Computed values

According to HSE03, VCuI₂F (P2/m, #10) has a max. atomic spin moment m_s of 2.111 μB.